DFT results

[LDA] 4-layer WSe2 nanosheet in an AbA-BcB-CaC-BcB arrangement, sites lettered from the bottom, anions in capitals (remark: not checked against measurements): mean on-site electrostatic potential of layer 2 with respect to that of layer 1 (layers labeled from the bottom) = -52.0 mV, mean on-site electrostatic potential of layer 3 with respect to that of layer 2 (layers labeled from the bottom) = -62.8 mV, mean on-site electrostatic potential of layer 4 with respect to that of layer 3 (layers labeled from the bottom) = 49.2 mV